First-principles data

ordered Ga0.75Al0.25N (Pm, no. 6), neutral O_i, 32-atom cell, from the pure elements; PBEsol+D3(BJ) (remark: doubtful: it includes the strain energy of another functional's geometry); formation energy 0.95 eV